Task: estimate the r2SCAN result for Ca2SeS(10-14) surface (space group R-3m) (outermost layer Ca2SeS, subsurface Ca2SeS).
Answer: outward displacement of the outermost Ca atoms relative to the slab centre -0.08 angstrom, outward displacement of the outermost Se atoms relative to the slab centre 0.10 angstrom and outward displacement of the outermost S atoms relative to the slab centre -0.03 angstrom

Task: estimate the r2SCAN with HSE06 band edges result for Tm on Al's site in AlN (space group Fm-3m) (in the growth that favours it most).
Answer: defect formation enthalpy with the Fermi energy at midgap 2.84 eV

Q: What does r2SCAN with HSE06 band edges give for Sc vacancy in CuScS2 (space group P3m1) (remark: further charges may be stable)?
A: The trap level E_t − E_v (+/3-) is 0.30 eV and the trap depth E_c − E_t (+/3-) is 1.59 eV.

Q: What does r2SCAN give for the (001) facet of niobium chromium phosphide (NbCrP) (space group Pnma) (outermost layer Nb, subsurface P)?
A: The sphere-integrated magnetisation of the outermost chromium atoms is 2.42 μB.

Task: estimate the r2SCAN+U+rVV10 result for the (10-10) facet of cesium nickel bromide (CsNiBr3) (space group P6_3/mmc) (outermost layer Cs, subsurface Br).
Answer: surface energy 0.21 J/m^2

Task: estimate the HSE06 result for the Sn_{i} defect in 2H-SnS2 (space group P-3m1) (remark: further charges may be stable).
Answer: trap level E_t − E_v (4+/3+) 0.70 eV, trap depth E_c − E_t (4+/3+) 1.70 eV, trap level E_t − E_v (3+/2+) 0.72 eV, trap depth E_c − E_t (3+/2+) 1.68 eV, trap level E_t − E_v (2+/0) 1.90 eV and trap depth E_c − E_t (2+/0) 0.50 eV

Q: What does r2SCAN with HSE06 band edges give for the H_{i} defect in platinum fluoride (PtF4) (space group Fdd2) (in the growth regime where the defect forms most readily)?
A: The defect formation enthalpy with the Fermi energy at midgap is 0.43 eV.

Task: estimate the r2SCAN with HSE06 band edges result for the Ge_{Sc} defect in thortveitite-type Sc2Ge2O7 (in the growth regime where the defect forms most readily) (remark: The perfect crystal gains by a distortion that a defect or a carrier set off in another calculation, so it is probably unstable at 0 K, and these numbers are for the undistorted form).
Answer: defect formation enthalpy with the Fermi energy at midgap 0.35 eV